formula  functional  film–substrate separation [Å]
nickel(001)/Zr-ended calcium zirconate (010) interface  r2SCAN+rVV10  1.65
Sn(100) on NaCl(001) (rock salt structure)  r2SCAN+rVV10  3.66